1. epsilon-InAu3: r²SCAN vibrational Helmholtz energy A_vib at 50 K 11 meV/atom, vibrational Helmholtz energy A_vib at 100 K 0.0 meV/atom, vibrational Helmholtz energy A_vib at 200 K -38 meV/atom, vibrational Helmholtz energy A_vib at 298 K -88 meV/atom, vibrational Helmholtz energy A_vib at 600 K -286 meV/atom, vibrational Helmholtz energy A_vib at 1000 K -608 meV/atom